Simulation summary

crystal & space group & system & functional & remark & result \\
\hline
zinc-blende InAs & F-43m & Mg on In's site, charge -1, no free-carrier scattering, 1e20 defects/cm³ & HSE06 (partly with r²SCAN force constants) + T-matrix and Boltzmann transport & the same calculation in r2SCAN missed its lab check on dopants that give free carriers; the defect's scattering is probably a little low; the change in the bonds probably reaches beyond the atoms calculated & mean phonon-defect scattering rate from the force-constant change alone (0.5 THz) 0.027 ns⁻¹; mean phonon-defect scattering rate from the force-constant change alone (1 THz) 0.83 ns⁻¹; mean phonon-defect scattering rate from the force-constant change alone (1.5 THz) 11 ns⁻¹; mean phonon-defect scattering rate from the force-constant change alone (2 THz) 11 ns⁻¹ \\
complex of Nb_Mo and a nearby H adatom in unsupported monolayer 2H-MoTe$_2$ & - & - & r²SCAN+rVV10 & the same atoms are lower as another defect; a lower bound, as the guest's own compounds aren't counted; not checked against measurements & formation energy when neutral (Mo-rich, with Nb from bcc Nb and H from H2 gas) -0.11 eV; formation energy when neutral (Te-rich, with Nb from bcc Nb and H from H2 gas) -0.77 eV \\
4H-SiC & - & ($\mathrm{B_{Si}}$–$\mathrm{H_{i}}$) defect complex, 4H polytype, charge 0, C3v symmetry, local vibrational mode: the highest of 3, mainly a stretch of C-H & RPBE at r²SCAN's lattice & - & harmonic wavenumber (96-site cell, one k-point) 3025 cm-1 \\
gas-phase dissociation CH2FCH=CH2⁺ → CH2FCCH2 + H⁺ & - & parent molecule: 3-fluoropropene & ωB97M-V//ωB97X-D3(BJ) & not checked against measurements & dissociation energy at 0 K 8.30 eV \\
CsCl-type IrAl(110) with 7.9 C atoms per nm², deposited at random and annealed & - & mean of 2 samples, 101 Å² surface cell & PBEsol + Boltzmann transport & the same calculation in r2SCAN missed its lab check on pure metals; a wider cell would probably scatter more & diffuseness 1 - p of electron scattering (share of drift momentum lost, 0 if specular) 0.505; added resistivity times thickness per surface of a thick film (averaged over current directions) 20.63 μΩ cm nm; added resistivity times thickness per surface of a thick film (current along [001]) 15.31 μΩ cm nm; added resistivity times thickness per surface of a thick film (current along [1-10]) 25.77 μΩ cm nm \\
bare amorphous InGaZnO4 & - & surface Ga atom (bonded to 4 O, and to Cl of the adsorbate; 2.1 Å below the adsorbate-free surface's top heavy atom) beside intact adsorbed TiCl4, coverage 0.86 per nm² & r²SCAN ΔSCF on r²SCAN+rVV10 geometries & its lab check passed, but had no case like this; one small patch, and a learned potential made the glass & core-level Ga 2p3/2 binding-energy shift (relative to the substrate's own line) 0.58 eV; initial-state part of the Ga 2p3/2 shift (relative to the substrate's own line) 0.45 eV; final-state (screening) part of the Ga 2p3/2 shift (relative to the substrate's own line) 0.13 eV \\
hydroxylated (0001) surface of α-Al$_2$O$_3$ at a bridging OH coverage of 15.3 nm⁻² & - & band of the Al-O stretch of OH bonded to two Al (mixed with the bend of OH bonded to two Al; 2 modes per cell) at the reacting site after the step O-H* + O-MoF5* → (O)2MoF4* + HF (earlier: MoF6 binds at O-H and loses F as HF), 1.4 nm² cell & GGA-PBEsol & such values missed their lab check in r2SCAN+rVV10; the product may have lower forms; less sure, as it couples to atoms that were held & harmonic wavenumber (intensity-weighted mean) 679 cm-1 \\
gas-phase reaction SbCl2(OSiMe3) → SbCl2 + OSiMe3 & - & - & a collision-limit estimate on ωB97M(2)//PBE0-D3(BJ) & not checked against measurements & log10 of an upper bound on the high-pressure rate constant in s⁻¹ (200 °C) -22.9; log10 of an upper bound on the high-pressure rate constant in s⁻¹ (300 °C) -15.5; log10 of an upper bound on the high-pressure rate constant in s⁻¹ (400 °C) -10.2 \\
SiF surface species on a NbSi$_2$(10-12) slab with silicon termination & - & - & RPBE//rev-vdW-DF2 & the same calculation in rev-vdW-DF2 missed its lab check & formation energy (against HF(g), SiH4(g) and H2(g)) -1.48 eV \\
methylated amorphous SiO$_2$ with 2.8 Si-CH$_3$/nm² and 1.4 OH/nm² (model of SiOCH) & - & reaction OH* + phenol → OPh* + H2O, 1.45 nm² cell & r²SCAN+rVV10 & not checked against measurements; one patch of a glass that a learned potential made; the slab may have a lower form & reaction energy (from the separated reactants to the adsorbed products) -0.57 eV; reaction energy (from the separated reactants to the separated products) -0.26 eV; desorption energy of the gaseous product 0.31 eV \\
Li + Al system (two neutral atoms in free space) & - & lowest electronic state found, head-on collision, by centre-of-mass energy & scalar-relativistic ωB97M-V & not checked against measurements & distance of closest approach (at 1000 eV) 0.1969 Å; distance of closest approach (at 3000 eV) 0.1028 Å \\
amorphous HfO$_2$ with 6.7 OH per 100 Å² of surface & - & reaction O-H* + Hf(NMe2)4 → O-Hf(NMe2)3* + HNMe2 (Hf(NMe2)4 = tetrakis(dimethylamido)hafnium) at a full inhibitor layer of trichloro(propyl)silane (bound by Si(nPr)Cl3 + H* → SiC3H7Cl2* + HCl; 2.5 per nm²), 1.19 nm² cell, gas at 10 Pa & transition-state theory on HSE06-D3(BJ)//r²SCAN+rVV10 & not checked against measurements; a higher saddle may lie on the way; a surface atom is drawn up, over an unknown barrier; an unconfirmed saddle; one patch of a glass that a learned potential made; other bonds change too; the separated products may be too high; with estimated vibrations & log10 of the net rate per site in s⁻¹, ignoring competing reactions (150 °C) -19.2; log10 of the net rate per site in s⁻¹, ignoring competing reactions (250 °C) -16.8; log10 of the net rate per site in s⁻¹, ignoring competing reactions (350 °C) -15.2 \\
TiN(001)/monoclinic HfO$_2$(010)/TiN(001) capacitor & - & added N atom (bonded to 4 Hf at 2.09 to 2.33 Å; 4.3 Å into the monoclinic HfO2(010) from the electrode's outer plane) at N on O's site (4.3 Å into the monoclinic HfO2(010) from the electrode's outer plane) in a stack & r²SCAN ΔSCF & atoms' shifts narrowly missed their lab check; one small model of the interface; the stack has a lower, rebuilt form; includes a wider rearrangement of the stack & core-level N 1s binding energy (from the Fermi level, calibrated to one measured line) 396.63 eV; core-level N 1s binding-energy shift (relative to the mean line inside the electrode without the defect) -0.41 eV \\
bare Mo(110) & - & reaction [O]* + MoCl5 → Cl* + [O]MoCl4 at a full inhibitor layer of butanoic acid (bound by nPrCOOH → C4H7O* + O* + ½ H2; 3.9 per nm²), 1.54 nm² cell, gas at 10 Pa & transition-state theory on rev-vdW-DF2//r²SCAN+rVV10 & not checked against measurements; the adsorbed precursor is ionized, so this holds only at about one per cell; with estimated vibrations & log10 of the net rate per site in s⁻¹, ignoring competing reactions (250 °C) -1.5; log10 of the net rate per site in s⁻¹, ignoring competing reactions (400 °C) -1.4; log10 of the net rate per site in s⁻¹, ignoring competing reactions (550 °C) -1.3 \\
vacancy-compensated Cr-doped Hf$_{0.5}$Zr$_{0.5}$O$_2$ (monoclinic, P21/c) with 18.8% Cr on cation sites and 4.69% vacancies on O sites & - & stress-free, one quasi-random Hf13Zr13Cr6O61 cell & HSE & not checked against measurements & shortest edge of the pseudocubic cell 5.106 Å; middle edge of the pseudocubic cell 5.115 Å; longest edge of the pseudocubic cell 5.273 Å \\
Si(001)-(2×1)-H surface with the in-plane lattice strained +1.5% from its unstrained value & - & reaction Ge2H6(g) + H* → GeH3* + GeH4(g) (exchange with a surface group; the molecule's Ge atom gives one of its own H atoms to the leaving group, and takes the surface's) at a surface Si atom, 2.44 nm² cell & ωB97M-V//r²SCAN+rVV10 with a CCSD(T) cluster correction & not checked against measurements & activation barrier (from the adsorbed state) 1.84 eV; transition-state energy (relative to the separated reactants) 1.33 eV; reverse barrier (from the adsorbed products) 1.81 eV; overall barrier (largest rise from any state to a later one, desorption included) 1.84 eV \\